Calculated properties

ScCuOS (space group P4/nmm) was studied in HSE06 (remark: doubtful: it includes the strain energy of another functional's geometry), where its energy of formation equals -2.1 eV per atom.
Experiment gives undoped ZnTiO3 (R-3) a band gap of 3.06 eV. Within LAK, Ni_{Zn} in ilmenite-type zinc metatitanate (25% Ni substitution) is found to have a computed widest gap near the Fermi level of 3.040 eV and a computed gap between filled and empty levels of 3.040 eV.
The (110) surface of CuSnBiTe3 (space group P21/m) (7.7 Å film) was studied in vdW-DF2, where its electron affinity equals 4.0 eV.
a (11-20)-oriented PdNi2InSb surface (space group P3m1, No. 156) (d_slab = 6.3 Å) was studied in HSE12s, where its computed band gap equals 0.0 eV.
The (010) surface of In2GaP2Sb (space group Cm) (6.3 Å film) was studied in r2SCAN, where its ionization potential equals 5.2 eV.
Within PBEsol, a neutral H interstitial in HfZr3N2 (space group Cmmm) (24-atom cell, from the pure elements) is found to have a defect formation energy of -0.8 eV.
a (001)-oriented Pd6NiIn5 surface (space group Immm, No. 71) (d_slab = 6.5 Å) was studied in PBEsol, where its surface energy equals 0.9 J/m².
Y4HfTiIr2Si4 (space group I-42m, No. 121) was studied in PBEsol (remark: doubtful), where its density of states within about 0.4 eV of the Fermi level equals 0.773 states/eV per atom, its largest spin moment on one atom equals 0.080 μB and its energy of mixing from Y2TiIrSi2 and Y2HfIrSi2 in the P-4m2 structure equals 6.943 meV/atom.
a (110)-oriented Sr4SSe3 surface (space group P2/c, No. 13) (d_slab = 11.0 Å) was studied in r2SCAN, where its computed band gap equals 2.9 eV.
Within vdW-DF-cx, neutral As_{In} in InGa3PAs3 (space group Pmm2, No. 25) (supercell of 32 atoms) is found to have a computed widest gap near the Fermi level of 0.236 eV and a computed gap between filled and empty levels of 0.236 eV.
Sr substituting for K in K2B2ZrO6 (space group R-3m) (1 in 8) was studied in r2SCAN, where its substitution energy equals 0.2 eV.
A neutral Si vacancy (site 1 of 9) in Si (space group P21/m) (36-atom cell, from the pure elements) was studied in r2SCAN (remark: doubtful: the cell, or its vacuum, may be too small for this result), where its defect formation energy equals 2.3 eV.
a (11-20)-oriented LiBaAlF6 surface (space group P312, No. 149) (d_slab = 10.3 Å) was studied in r2SCAN, where its computed smallest direct gap equals 6.983 eV.
The (010) surface of SrPd2Al (space group Pmmn) (6.9 Å film) was studied in PBEsol, where its surface energy equals 1.2 J/m².
The (110) surface of Ti3NbRu4 (space group P4/mmm) (8.7 Å film) was studied in r2SCAN, where its density of states within about 0.2 eV of the Fermi level equals 0.640 states/eV per atom.
Neutral N_{i} in InAl5N3P3 (space group P3m1, No. 156) (supercell of 48 atoms) was studied in r2SCAN, where its largest shift of a host atom equals 1.746 Å.
a (100)-oriented Sn5Se5S surface (space group C2/m, No. 12) (d_slab = 18.3 Å) was studied in LDA (remark: doubtful: it includes the strain energy of another functional's geometry), where its surface energy equals 0.7 J/m².
Within r2SCAN+SOC, Nb_{Ti} in TiW7 (space group P-4m2, No. 115) (on 1 of 4 sublattice sites) is found to have a density of states within about 0.4 eV of the Fermi level of 0.571 states/eV per atom.
Within r2SCAN+D3(BJ)-ATM, a 2D sheet of PdSe6I2 (space group P-1, No. 2) (2-layer slab) is found to have an electron affinity of 4.7 eV.
Measurements on undoped SiO2 (hexagonal, P3121) find a band gap of 8.9 eV (direct). Br_{O} (site 1 of 3) in silica (space group C2/c, No. 15) (2.78% Br substitution) was studied in HSE06, where its computed widest gap near the Fermi level equals 3.361 eV, its computed gap between filled and empty levels equals 2.729 eV, its net spin moment of the cell equals 1 μB and its largest spin moment on one atom equals 0.136 μB.
Within LDA, Y3AuZn2AlGa2 (space group Amm2, No. 38) (remark: doubtful: it includes the strain energy of another functional's geometry) is found to have an energy of mixing from Y3AuZn2Al3 and Y3AuZn2Ga3 in the P-62m structure of -3.372 meV/atom.
Si_{Ga} (site 1 of 2) in ZnGa4GeN6 (space group Cm, No. 8) (on 1 of 12 sublattice sites) was studied in PBEsol, where its substitution energy equals 0.2 eV.
Neutral Li_{i} in CsNaPb2Br6 (space group R3, No. 146) (supercell of 30 atoms) was studied in HSE06, where its computed widest gap near the Fermi level equals 1.994 eV, its computed gap between filled and empty levels equals 1.495 eV, its net spin moment of the cell equals 1 μB and its largest spin moment on one atom equals 0.322 μB.
The (110) surface of ZrTa2NbN4 (space group P4mm) (11.0 Å film) was studied in HSE06, where its work function equals 2.6 eV.
Within LDA, a (10-10)-oriented Au2SnSb surface (space group R-3m, No. 166) (d_slab = 11.7 Å) (remark: doubtful: it includes the strain energy of another functional's geometry) is found to have a surface energy of 1.0 J/m².
a (10-10)-oriented Y3PtAl3Si2 surface (space group P-62m, No. 189) (d_slab = 11.8 Å) was studied in MS-B86bl, where its computed band gap equals 0.0 eV.
Within SOGGA, a (11-20)-oriented Hf2AlN surface (space group R-3m, No. 166) (d_slab = 6.3 Å) is found to have a work function of 3.3 eV.
Within HSE06, Zr3MnIn6 (space group Pm, No. 6) is found to have an energy of formation of -0.3 eV per atom.
Within r2SCAN+SOC, a (001)-oriented tellurium surface (space group Pm-3m, No. 221) (d_slab = 16.2 Å) (remark: doubtful: it includes the strain energy of another functional's geometry) is found to have a surface energy of 0.2 J/m².
YScAgIn (space group F-43m, No. 216) was studied in r2SCAN+SOC, where its density of states within about 0.4 eV of the Fermi level equals 0.733 states/eV per atom.
Hg_{In} (site 1 of 3) in In3GaAl3P7 (space group R3m, No. 160) (on 1 of 9 sublattice sites) was studied in SOGGA, where its substitution energy equals 1.2 eV.
Within SevenNet-l3i5 (machine-learned potential), Rh12CoNi3 (space group P4/mmm, No. 123) is found to have a shear modulus (Hill average) of 93.98 GPa, a Young's modulus (Hill average) of 251.9 GPa, an elastic constant C11 of 330.2 GPa, an elastic constant C12 of 228.6 GPa, an elastic constant C13 of 226.4 GPa and an elastic constant C33 of 337.4 GPa.